Simulation summary

When a Ga atom (neighbours O at 1.84, 1.85, 1.86 and 1.87 Å; nearest metal Ga at 2.93 Å; 2.75 Å from the defect) at interstitial H (charge 0; as H on metal; nearest metals Ga at 1.8 Å, Ga at 2.3 Å, Ga at 2.7 Å, Ga at 3.0 Å and Ga at 3.0 Å) in non-crystalline Ga2O3 is calculated with HSE06 on r²SCAN geometries (remark: a learned potential made the glass; this method's Ga and In couplings were 30 to 70% too small in two measured radicals; the isotropic part lacks core polarization; this form is never the stable one in HSE06), the a_iso for ⁶⁹Ga is -46.8 MHz, the ⁶⁹Ga principal hyperfine coupling (smallest in magnitude) is -43.2 MHz, the ⁶⁹Ga hyperfine principal value (intermediate in magnitude) is -47.4 MHz and the ⁶⁹Ga hyperfine principal value (largest in magnitude) is -50.0 MHz. When a Ga atom (neighbours O at 1.81, 1.87 and 1.89 Å; nearest metal In at 2.93 Å; 2.34 Å from the defect) with the most spin in its sphere at an O vacancy holding one H (charge 0; as H on metal; the missing O was bonded to 1 In, 1 Ga and 2 Zn; nearest metals Zn at 1.7 Å, In at 2.1 Å, Ga at 2.3 Å, Zn at 2.4 Å and In at 3.4 Å) in amorphous InGaZnO4 cooled from the melt at 270 K/ps is calculated with LAK on r²SCAN geometries (remark: not checked against measurements; a learned potential made the glass; it may ionize in a larger cell; the isotropic part lacks core polarization; this form is never the stable one in HSE06), the a_iso for ⁶⁹Ga is 1543 MHz, the ⁶⁹Ga principal hyperfine coupling (smallest in magnitude) is 1479 MHz, the ⁶⁹Ga hyperfine principal value (intermediate in magnitude) is 1483 MHz and the ⁶⁹Ga hyperfine principal value (largest in magnitude) is 1666 MHz. We ran HSE06 on r²SCAN geometries on a Ga atom (neighbours O at 1.82, 1.83, 1.84 and 1.87 Å; nearest metal Ga at 3.08 Å; 4.81 Å from the defect) at an O vacancy (charge +1; the missing O was bonded to 2 Ga and 1 Zn; nearest metals Ga at 1.8 Å, Zn at 2.0 Å, Ga at 2.7 Å, Ga at 3.2 Å and Ga at 3.7 Å) in amorphous gallium zinc oxide with an atomic Ga:Zn ratio of 5:1 (remark: not checked against measurements; a learned potential made the glass; this method's Ga and In couplings were 30 to 70% too small in two measured radicals; the isotropic part lacks core polarization; this form is never the stable one in HSE06) and found that its a_iso for ⁶⁹Ga is 54.5 MHz, its ⁶⁹Ga principal hyperfine coupling (smallest in magnitude) is 52.5 MHz, its ⁶⁹Ga hyperfine principal value (intermediate in magnitude) is 53.0 MHz and its ⁶⁹Ga hyperfine principal value (largest in magnitude) is 58.0 MHz. We ran r2SCAN meta-GGA on a Ga atom (neighbours O at 1.82, 1.83, 1.83 and 1.88 Å; nearest metal Ga at 3.03 Å; 2.47 Å from the defect) at interstitial H (charge 0; as H on metal; nearest metals Zn at 1.8 Å, Zn at 1.9 Å, Ga at 2.5 Å, Ga at 3.2 Å and Zn at 3.5 Å) in amorphous Ga-Zn oxide (Ga:Zn = 1:1) (remark: a learned potential made the glass; the structure isn't a minimum in HSE06; this method's Ga and In couplings were 30 to 70% too small in two measured radicals; the isotropic part lacks core polarization; this form is never the stable one in HSE06) and found that its a_iso for ⁶⁹Ga is -31.3 MHz, its ⁶⁹Ga principal hyperfine coupling (smallest in magnitude) is -30.7 MHz, its ⁶⁹Ga hyperfine principal value (intermediate in magnitude) is -31.3 MHz and its ⁶⁹Ga hyperfine principal value (largest in magnitude) is -31.7 MHz.